An O atom (bonded to 1 In and 2 Ga; 2.51 Å from the defect) at an O vacancy holding two H (charge 0; as two H on metals; the missing O was bonded to 3 In; nearest metals In at 2.0 Å, In at 2.2 Å, In at 2.3 Å, Ga at 3.0 Å and Zn at 3.1 Å) in amorphous mixed oxide of indium, gallium and zinc in the atomic proportions 4:2:3 was studied in LAK on r2SCAN geometries (remark: such values missed their lab check; a learned potential made the glass), where its electric quadrupole coupling constant C_Q of the O-17 nucleus equals 3.85 MHz.
An O atom (bonded to 1 In and 3 Zn at 1.92 to 2.11 Å) in amorphous In-Zn oxide (In:Zn = 1:3) (defect-free, quenched sample 3) was studied in r2SCAN meta-GGA (remark: such values missed their lab check; a learned potential made the glass), where its electric quadrupole coupling constant C_Q of the O-17 nucleus equals 2.32 MHz and its EFG asymmetry parameter η equals 0.25.
Within LAK on r2SCAN geometries, an O atom (bonded to 1 In, 1 Ga and 1 Zn at 1.82 to 2.10 Å) in low-density amorphous InGaZnO4 (5.53 g/cm³) (sample 2, generated by quenching, no defect introduced) (remark: such values missed their lab check; a learned potential made the glass; the sign means little, as η is near 1) is found to have an electric quadrupole coupling constant C_Q of the O-17 nucleus of 4.67 MHz.
An O atom (bonded to 2 Ga and 2 Zn at 1.84 to 2.24 Å) in amorphous mixed oxide of indium, gallium and zinc in the atomic proportions 1:1:2 (sample 4, generated by quenching, no defect introduced) was studied in LAK on r2SCAN geometries (remark: such values missed their lab check; a learned potential made the glass), where its electric quadrupole coupling constant C_Q of the O-17 nucleus equals -2.96 MHz.
Within r2SCAN meta-GGA, an O atom (bonded to 2 In, 1 Ga and 1 Zn at 1.87 to 2.31 Å) in amorphous mixed oxide of indium, gallium and zinc in the atomic proportions 1:4:1 (sample 2, generated by quenching, no defect introduced) (remark: such values missed their lab check; a learned potential made the glass; the sign means little, as η is near 1) is found to have an electric quadrupole coupling constant C_Q of the O-17 nucleus of -2.33 MHz and an EFG asymmetry parameter η of 0.98.
Within LAK on r2SCAN geometries, an O atom (bonded to 2 In and 2 Zn at 1.95 to 2.22 Å) in amorphous In-Ga-Zn oxide (In:Ga:Zn = 3:1:2) (defect-free, quenched sample 6) (remark: such values missed their lab check; a learned potential made the glass; the sign means little, as η is near 1) is found to have an electric quadrupole coupling constant C_Q of the O-17 nucleus of -1.49 MHz.
Within HSE06 on r2SCAN geometries, an O atom (bonded to 1 In, 1 Ga and 2 Zn; 2.99 Å from the defect) at an O vacancy holding two H (charge 0; as two H on metals; the missing O was bonded to 1 Ga and 2 Zn; nearest metals Zn at 1.8 Å, Zn at 1.9 Å, Ga at 2.4 Å, Zn at 3.3 Å and Ga at 3.3 Å) in amorphous mixed oxide of indium, gallium and zinc in the atomic proportions 1:1:4 (remark: such values missed their lab check; a learned potential made the glass) is found to have an electric quadrupole coupling constant C_Q of the O-17 nucleus of -2.59 MHz.
An O atom (bonded to 1 In, 1 Ga and 2 Zn; 3.04 Å from the defect) at interstitial H (charge -1; as H on metal; nearest metals Zn at 1.7 Å, Zn at 1.7 Å, Ga at 2.6 Å, Zn at 2.7 Å and Ga at 3.0 Å) in amorphous mixed oxide of indium, gallium and zinc in the atomic proportions 1:3:6 was studied in r2SCAN meta-GGA (remark: such values missed their lab check; a learned potential made the glass; usually not the lowest form at this charge), where its electric quadrupole coupling constant C_Q of the O-17 nucleus equals -1.31 MHz and its EFG asymmetry parameter η equals 0.84.